InGa3AsSb3 in Amm2 / MS0 / calculated band gap 0.00 eV
Pt4Pd4Bi(1 0 0) surface in I4/mmm, slab thickness = 12.7 Å / HISS / calculated band gap 0.00 eV
TaCrAlC, (10-10)-oriented film, ~8 Å thick, indexed on the ordered crystal's axes / HISS / calculated band gap 0.00 eV
Hf3S5Te in R3 / HSE06+D3 / calculated band gap 1.45 eV
IrBiO4, (001)-oriented film, ~7 Å thick, indexed on the ordered crystal's axes, outermost Bi replaced by P / DFT-HSE06 / calculated band gap 0.61 eV
TiNiAl6 in C2 / DFT (LDA) / calculated band gap 0.00 eV
Sr2TeBr2 in R-3m / r2SCAN+D3(BJ) / calculated band gap 3.25 eV
Zr4Ag3(1 0 0) surface in I4/mmm, slab thickness = 5.0 Å / DFT-PBEsol / calculated band gap 0.00 eV
InAlAsSb in P3m1 / HISS+SOC / calculated band gap 0.41 eV
Sc8AgGa2 in C2/m, (110) surface, 13.3 Å film / HSE12 / calculated band gap 0.00 eV
FePtNi2 in I4/mmm / PBEsol+DMFT / calculated band gap 0.00 eV
YInSe3(1 0 0) surface in P21/m, slab thickness = 13.9 Å / DFT-HSE06 / calculated band gap 2.58 eV